Simulation summary

Task: estimate the HSE06 result for Tl_Ga in InGaZnO4 glass (remark: this method missed its lab check; a learned potential made the glass; often inside a band).
Answer: standard deviation over sites of the vertical level above valence band (charge -1 to -2) 0.13 eV

Q: What does r²SCAN+rVV10 give for amorphous Ge7Se55Te38 (remark: a learned potential made the glass)?
A: The static dielectric constant is 22.0.